Simulation summary

Na2Au3Zn (R-3m) by r2SCAN+rVV10 -> calculated band gap 0.00 eV
Sm2As4O9 (P-1) by r2SCAN (remark: 4f levels left out) -> calculated band gap 3.67 eV